DFT results

## Nb1 Ru1 Si1 [P-6m2, No. 187]
PET-OMAD-S (machine-learned potential) results
K0: 228 GPa